180° DW on (21-30) in wurtzite-type GaN, IDB* wall with one kink per 2.5 unit cells, moving by kink propagation, +2% biaxial strain in the basal plane by r2SCAN+rVV10 (remark: not checked against measurements; small changes of the gap are unreliable) → calculated band gap (of a single domain, on the supercell's k-mesh) 2.12 eV, calculated band gap (with the walls, on the supercell's k-mesh) 2.09 eV, valence band edge relative to a single domain's 0.04 eV, conduction band edge relative to a single domain's 0.02 eV